{"compound": "Ru diffusion along the Ir Σ5(001) twist GB (fcc)", "method": "RPBE", "remark": "the same calculation in r2SCAN missed its lab check; not relaxed in its magnetic state", "minimum activation energy over directions, referenced to bulk diffusion [eV]": -1.71, "effective boundary activation energy with segregation, Qgb + E_seg, minus the bulk activation energy (lowest-Q direction) [eV]": -1.75}
{"compound": "β-Si3N4(0001) with 6.0 Si-H and 6.0 NH per nm²", "system": "etch step (*N)2(*NH)SiH + HF(g) → (*N)(*NH)SiHF + *NH (HF breaking the Si-N back bond (to *N)), 1.50 nm² cell", "method": "HSE06-D3(BJ)//r2SCAN+rVV10", "calculated initial thin-slab band gap including surface states [eV]": 4.91, "highest occupied level of the slab relative to the vacuum level before reaction [eV]": -5.74, "lowest unoccupied level of the slab relative to the vacuum level before reaction [eV]": -0.83, "calculated electronic band gap of the product-adsorbed thin slab, with surface states included [eV]": 4.94}
{"compound": "amorphous SiO2 bearing 1.4 free OH groups per nm²", "system": "reaction Si* + 4 CH3SH(g) → Si vacancy holding 4 H + Si(SCH3)4(g) at a top Si atom (originally bonded to 4 O), 1.45 nm² cell", "method": "HSE06-D3(BJ)//r2SCAN+rVV10", "remark": "r2SCAN+rVV10 missed its lab check on which materials etch; a state may be metastable; another Si also takes a fifth neighbour, which the equation doesn't show; one patch of a glass that a learned potential made; the site is in a strained three-membered ring; the surface is metastable, as it has a lower form", "energy of the overall reaction per atom removed [eV]": -1.10}
{"compound": "InGaZnO4", "space_group": "P2/m", "system": "defect pair of an O vacancy defect and a Zn antisite on the Ga site, Ga and Zn ordered in rows, charge 0, spin 1/2, on the O site with 2 Ga and 2 Zn at a mean 1.99 Å, about Cs symmetry, nucleus: O with 1 Zn at 1.97 Å and 3 In at 2.17 to 2.18 Å, 1.97 Å from the atom with the most spin, mean of 2 alike", "method": "r2SCAN on HSE06 geometries", "remark": "this charge is never the stable one", "¹⁷O CQ [MHz]": -1.11, "net unpaired spin inside the atomic Voronoi polyhedron [electrons]": 0.039}
{"compound": "adsorbate-free Ru (0001) facet", "system": "C atom (in C6H6N; bonded to H and 2 C, and to Ru of the surface; C-C 1.43 to 1.44 Å, C-surface Ru 2.49 Å; one of 2 alike) of the adsorbed product of the step aniline → NHPh* + H* (aniline dissociates at a bond to H), coverage 0.99 per nm²", "method": "RPBE ΔSCF on r2SCAN+rVV10 geometries", "remark": "not checked against measurements; the product may have lower forms", "core-level C 1s binding-energy shift (relative to C bonded to H and 2 C in gaseous aniline, C-C 1.39 to 1.40 Å, after adding the adsorbate-free surface's work function) [eV]": -0.40}
{"compound": "N on O's site near the interface of amorphous Al2O3 on amorphous InGaZnO4", "system": "1.4 Å into the amorphous Al2O3 from interface 2, at a site bonded to 3 Al", "method": "HSE", "remark": "one site in one model; this method missed its lab check", "thermodynamic charge-state transition energy (0/-1) measured from the valence band top of amorphous InGaZnO4 [eV]": 2.17, "trap level (0/-1) below EC of a-InGaZnO4 [eV]": 0.45, "thermodynamic charge-state transition energy (0/-1) measured from the valence band top of amorphous Al2O3 [eV]": 1.99, "trap level (0/-1) below EC of a-Al2O3 [eV]": 3.45}
{"compound": "InAl3P4", "space_group": "P-43m", "system": "Ag in an interstitial position, an ordered alloy", "method": "r²SCAN", "silver Bader net charge at a total defect charge of +1 [e]": 0.07}
{"compound": "cleavage of the Al–N bond by aqueous F⁻ in the Al(NH2)2(NH3)-NHAl(NH2)2(NH3) cluster model of AlN", "system": "3 further explicit waters, etchant at 1 mol/L, a path on which the metal first binds the new group", "method": "ωB97M-V/C-PCM//B3LYP-D4", "remark": "this method missed its lab check; includes the metal's uptake of water; the metal may hold too few waters; forms with a further bridge, which can be much lower, were left out", "Gibbs energy change ΔG for forming the prereaction complex from the separated reactants at 25 °C [kJ/mol]": -107.6, "relative Gibbs energy of TS1 (Al-F formation, 25 °C, separated reactants taken as zero) [kJ/mol]": -40.6, "ΔG(INT1) at 25 °C relative to separated reactants (scissile bond intact, incoming non-water ligand coordinated to the metal) [kJ/mol]": -102.2, "relative Gibbs energy of TS2 (hydrogen transfer, 25 °C, separated reactants as zero) [kJ/mol]": -60.1, "G_rel of intermediate 2 after coordination of a new non-water ligand to the metal and before bond cleavage (25 °C, reference: separated reactants) [kJ/mol]": -84.1, "ΔG‡ for Al-N bond cleavage via TS3 measured from the separated reactants at 25 °C [kJ/mol]": -58.3}
{"compound": "a-InZnO (In:Zn = 1:1)", "system": "O atom (of a hydroxyl; neighbours Zn at 1.93 Å (which has 4 O), Zn at 1.94 Å (4 O); H at 0.980 Å; 0.98 Å from the defect) at interstitial H (charge -1; as a hydroxyl; nearest metals Zn at 2.5 Å, Zn at 2.6 Å, Zn at 2.7 Å, In at 2.9 Å and Zn at 3.2 Å)", "method": "HSE06 on r2SCAN geometries", "remark": "such values missed their lab check; a learned potential made the glass; it may ionize in a larger cell; metals trap two of the electrons, and in HSE06 such forms are almost never as stable as charge +1; the sign means little, as η is near 1", "NQCC C_Q for ¹⁷O [MHz]": 6.43, "η (EFG)": 0.84}
{"compound": "reaction Rh(MeCp)(chd)* → Rh(cyclo[C(CH2)CHCHCHCH])(chd)* + H* on Rh(111) precovered with 7.6 O per nm²", "system": "1.57 nm² cell, chd: 1,3-cyclohexadiene", "method": "RPBE//rev-vdW-DF2", "remark": "the layer has a lower arrangement that the search missed; the barrier may be too high, as the path starts above the reactants' lowest state; the layer rearranges into a higher form than its reference, and a lower one may exist; the search may have missed a lower arrangement of the layer; any barrier to entering the layer is left out", "ETS relative to the gas-phase reactant [eV]": 2.06}
{"compound": "(001)-oriented ferroelectric BaTiO3 film (P4mm) sandwiched between short-circuited VN(001) electrodes", "system": "16 cation planes thick, ending in TiO2 below and BaO above, rock-salt VN strained to fit the film, abrupt single-domain model, polarized away from the top interface", "method": "PBEsol on r2SCAN+rVV10 geometries", "remark": "the same calculation in HSE06 missed its lab check; carriers spilled into the film in r2SCAN+rVV10, so barriers and fields reflect a pinned band edge, not the interface", "Φn (P pointing away from the interface) [eV]": -0.43, "Φn (P pointing toward the interface) [eV]": -0.11, "hole barrier Φh at the interface with negative bound polarization charge [eV]": 2.26, "p-type Schottky barrier with polarisation pointing towards the interface [eV]": 1.94}
{"compound": "I41/amd TiO2 (anatase) as a freestanding (101) slab 6 cation layers thick", "system": "2×1 cell, bare, doped with 1 Zr for Ti per 39 Å² cell, dopants in the outermost cation layer", "method": "one-shot HSE06 on r2SCAN+rVV10 orbitals and geometries", "remark": "not checked against measurements", "solution energy (taking up monoclinic ZrO2 and giving off rutile TiO2) [eV per Zr]": 0.420}
{"compound": "Re", "space_group": "P63/mmc", "system": "vacancy-mediated migration of In, on Re's site, paired with a vacancy of Re", "method": "RPBE on r2SCAN geometries", "remark": "the same calculation in r2SCAN missed its lab check on differences between solutes", "Q with thermal equilibrium vacancies [eV]": 4.46, "diffusion activation energy at constant vacancy concentration [eV]": 1.33}
{"compound": "I-precovered Mo(110) (5.3 I per nm²) with adsorbed CHOH", "system": "1.12 nm² cell", "method": "r2SCAN+rVV10//rev-vdW-DF2", "remark": "the same calculation in rev-vdW-DF2 missed its lab check on clean surfaces", "formation energy w.r.t. CH4(g) + H2O(g) + H2(g) [eV]": 1.71}
{"compound": "Si(100)-(2×1), with one F on each dimer atom", "system": "recoil ejection of Si from the surface, kick along the outward normal to the Si atom, which has 4 Si-Si bonds to the surface and lies 2.71 Å below the highest atom, 1.18 nm² cell at 0 K", "method": "r²SCAN", "remark": "this method missed its lab check on differences between elements' cohesive energies", "vertical dissociation energy for removing a neutral silicon atom at fixed geometry [eV]": 8.98}
{"compound": "amorphous In-Ga oxide (In:Ga = 2:1)", "system": "O atom (bonded to 4 In; to 4 In and 1 Ga without the defect; 2.66 Å from the defect) at an O vacancy (charge +2; the missing O was bonded to 4 In; nearest metals In at 1.8 Å, In at 2.3 Å, In at 2.5 Å, In at 2.8 Å and Ga at 3.5 Å)", "method": "r²SCAN", "remark": "such values missed their lab check; a learned potential made the glass; includes a lasting rearrangement of the glass; the sign means little, as η is near 1", "NQCC C_Q for ¹⁷O [MHz]": 2.98, "η (EFG)": 0.91}
{"compound": "reaction H2* → 2 H* on Ru/Si-terminated CsCl-type RuSi(110) precovered with 8.2 Cl per nm²", "system": "0.97 nm² cell", "method": "RPBE//rev-vdW-DF2", "remark": "the layer rearranges into a higher form than its reference, and a lower one may exist; the layer has a lower arrangement that the search missed; the surface itself rearranges; the search may have missed a lower arrangement of the layer", "transition-state energy relative to the adsorbed reactant [eV]": 0.78}
{"compound": "amorphous In-Ga-Zn-O (In:Ga:Zn = 2:3:1)", "system": "Ga atom (with a share of the trapped electrons; neighbours O at 1.87, 1.92 and 1.96 Å; nearest metal In at 3.07 Å; 1.59 Å from the defect) at an O vacancy (charge 0; the missing O was bonded to 2 In and 2 Ga; nearest metals Ga at 1.6 Å, In at 2.0 Å, In at 2.2 Å, Ga at 2.2 Å and Zn at 3.5 Å)", "method": "HSE06 ΔSCF on r2SCAN geometries", "remark": "not checked against measurements; a learned potential made the glass", "EB(Ga 2p) − ⟨EB(Ga 2p, defect-free film)⟩ [eV]": 0.02}
{"compound": "gaseous VO(OEt)3", "system": "name: triethoxooxovanadium", "method": "binary-encounter-Bethe (BEB) theory on G0W0 levels//ωB97X-D3(BJ)", "remark": "not checked against measurements", "electron collisional ionisation rate coefficient in a Maxwellian plasma with kT_e = 2 eV [m³/s]": 4.3e-16, "electron collisional ionisation rate coefficient in a Maxwellian plasma with kT_e = 3 eV [m³/s]": 4.1e-15, "electron collisional ionisation rate coefficient in a Maxwellian plasma with kT_e = 5 eV [m³/s]": 3e-14, "electron collisional ionisation rate coefficient in a Maxwellian plasma with kT_e = 10 eV [m³/s]": 1.7e-13}
{"compound": "interstitial O atom close to the interface between SiO2 and 4H-SiC(11-20)", "system": "1.7 Å into the 4H-SiC from interface 2, bonded to 3 Si at charge +2, bonded to 1 C + 1 Si at charge -2", "method": "TASK", "remark": "one site in one model; shallow levels aren't counted; includes a wider rearrangement of the stack; the defect moves or rebonds away from this site", "favored charge state with the Fermi energy at the 4H-SiC VBM [e]": 2, "stable charge state for EF at the 4H-SiC conduction band minimum [e]": -2}
{"compound": "hydroxylated α-Al2O3(0001) surface with 15.3 bridging OH groups per nm²", "system": "N atom (in a molecule with no bond to the surface; bonded to 2 C and Si; one of 2 alike) of intact adsorbed SiH2(NEt2)2, coverage 0.73 per nm²", "method": "PBEsol ΔSCF on r2SCAN+rVV10 geometries", "remark": "its lab check passed, but had no case like this", "binding energy Eb of the nitrogen 1s level with respect to the vacuum level of the surface without adsorbates (calibrated to one measured line) [eV]": 402.80}
{"compound": "IrO2", "space_group": "P42/mnm", "system": "vacancy-mediated migration of Si, on Ir's site, paired with a vacancy of Ir", "method": "PBEsol on r2SCAN geometries", "remark": "not checked against measurements", "binding energy of the solute–vacancy pair (positive values mean binding) [eV]": 0.01}
{"compound": "gas-phase abstraction Ru(cymene)(chd) + CH3 → Ru(cyclo[CH2CHCHCHCHCH])(cymene) + CH4", "system": "chd: 1,3-cyclohexadiene, cymene: p-cymene", "method": "PBE0-D3(BJ)//ωB97X-D3(BJ)", "remark": "the same calculation in ωB97M-V missed its lab check on activation energies", "ΔH‡ (298 K, doublet path, vs. separated reactants) [kJ/mol]": 17.4}
{"compound": "monoclinic ZrO2", "space_group": "P21/c", "system": "Cl on O's site next to Ta on Zr's site, charge +1, spin 1/2, on the O site with 3 Zr at a mean 2.09 Å, about C1 symmetry, nucleus: Zr with 7 O at 2.04 to 2.32 Å, 4.0 Å from the atom with the most spin", "method": "r2SCAN on HSE06 geometries", "remark": "not checked against measurements", "quadrupole interaction constant eQV_zz/h for zirconium-91 [MHz]": -23.3}
{"compound": "breakdown of the cyclopentadienyl complex Al(N(CH3)2)2(Cp) into Al(N(CH3)2)(Cp) and N(CH3)2 (all adsorbed) on the aluminum/iridium-terminated (110) face of IrAl", "method": "harmonic transition-state theory on r2SCAN+rVV10//rev-vdW-DF2", "remark": "the same calculation in rev-vdW-DF2 missed its lab check on barriers; an adsorbate's ring lies on the surface, and has nearly left its metal", "log10 k_fwd (s⁻¹) at 200 °C": 1.1, "log10 k_fwd (s⁻¹) at 300 °C": 3.3, "log10 k_fwd (s⁻¹) at 400 °C": 4.8, "log10 of the reverse rate constant in s⁻¹ at 300 °C, per site at unit coverages": 3.1}
{"compound": "a shorted capacitor of polar (Pca21) ZrO2 (001) between W(110) electrodes", "system": "8 cation planes thick, bcc W strained to fit the film, abrupt single-domain model, polarization counted from cubic fluorite, with 1/2 O added for each outermost cation at its top interface", "method": "PBEsol on r2SCAN+rVV10 geometries", "remark": "not checked against measurements", "up-minus-down polarization difference in n-type SBH, averaged over both electrodes [eV]": -0.28, "up-polarity energy with respect to down polarity [J m-2]": -0.06}
{"compound": "a free-standing (111) film of 10 cation layers cut from polar orthorhombic (Pca21) Hf0.5Zr0.5O2", "system": "polar axis c, Hf and Zr in alternate planes, with 1 × (F⁻ added on the positive face and O replaced by F on the negative face) per 45 Å² cell", "method": "r2SCAN+rVV10", "remark": "not checked against measurements", "surface stress σs parallel to the 7.14 Å side of the cell (+ tensile, − compressive) [N/m]": 4.95, "surface stress in the in-plane direction orthogonal to the 7.14 Å edge of the surface cell (positive values tensile) [N/m]": 3.26, "surface shear stress magnitude along the 7.14 Å cell vector [N/m]": 0.20}
{"compound": "4H-SiC", "system": "defect pair of a C self-interstitial and Cl substituting for C, on the hexagonal site of C, net spin 0 μB at charge +1 and 1 μB at charge 0, in a metastable form at charge +1", "method": "r²SCAN", "remark": "it has rearranged away from the named sites; such energies were too low in their lab check", "photon energy of vertical emission on electron capture at charge +1, if radiative [eV]": 0.31, "vertical photoionization energy for electron emission from charge state 0 [eV]": 1.25, "Eem for hole capture at q = 0 (vertical, if radiative) [eV]": 1.36, "E_opt (vertical), hole photoionization to the valence band from charge +1 [eV]": 2.29}
{"compound": "a-InGaO (In:Ga = 1:5)", "system": "O atom (neighbours Ga at 1.95 Å (which has 3 O), Ga at 2.00 Å (5 O), In at 2.10 Å (3 O), In at 2.58 Å (5 O); 2.59 Å from the defect) at an O vacancy holding one H (charge -1; as H on metal; the missing O was bonded to 1 In and 2 Ga; nearest metals In at 1.8 Å, Ga at 2.0 Å, Ga at 2.2 Å, Ga at 3.3 Å and Ga at 3.5 Å)", "method": "LAK ΔSCF on r2SCAN geometries", "remark": "not checked against measurements; a learned potential made the glass; metals trap two of the electrons, and in HSE06 such forms are almost never as stable as charge +1; without the cell's charged background, about 0.2 eV higher per unit of positive charge", "EB(O 1s) − ⟨EB(O 1s, defect-free film)⟩ [eV]": -0.21}
{"compound": "hydroxylated hexagonal La2O3(0001), with 10.0 OH per nm²", "system": "surface O atom (bonded to 3 La, and to B of the adsorbate; 0.8 Å below the adsorbate-free surface's top heavy atom) beside reacted B2H6 (rearranged), coverage 0.83 per nm²", "method": "r2SCAN ΔSCF on r2SCAN+rVV10 geometries", "remark": "its lab check passed, but had no case like this; one of several forms of this termination; the surface is metastable, as it has a lower form; the substrate's O line converged slowly; other products may be lower; a little less sure, as it converged slowly", "O 1s BE shift from the substrate signal [eV]": 1.75, "O 1s core-level shift from the substrate line (final-state part only) [eV]": 0.87}
{"compound": "the reaction Rh(CH2CHCH2)(CO)2* → Rh(CO)2* + CH2CHCH2* on Si-terminated MnP-type RhSi(011) (axes b < a < c) precovered with 12.6 Si per nm²", "system": "1.58 nm² cell", "method": "rev-vdW-DF2", "remark": "this method missed its lab check on clean surfaces' barriers; the search may have missed a lower arrangement of the layer", "ETS relative to the gas-phase reactant [eV]": -1.63, "transition-state energy relative to that on the clean surface, both referenced to the gas phase [eV]": 1.05}
{"compound": "a-InZnO (In:Zn = 5:1)", "system": "O atom (bonded to 3 In and 1 Zn; 3.52 Å from the defect) at interstitial H (charge +1; as a hydroxyl; nearest metals Zn at 2.5 Å, In at 2.6 Å, In at 2.6 Å, In at 3.0 Å and Zn at 3.2 Å)", "method": "r²SCAN", "remark": "not checked against measurements; a learned potential made the glass; without the cell's charged background, about 0.2 eV higher per unit of positive charge; with the core hole its sign may differ", "initial-state O 1s core-level binding energy shift relative to the O average in the defect-free film [eV]": 0.35, "defect-induced initial-state shift in the O 1s binding energy of the same atom [eV]": 0.03}